Within r2SCAN, Al on Si's site next to interstitial Li in alpha-quartz SiO2 (space group P3221) (charge 0, C2 symmetry) is found to have an average distance between the defect Al atom and 4 neighboring O atoms of 1.737 Å and a net μ_spin of 0 Bohr magnetons.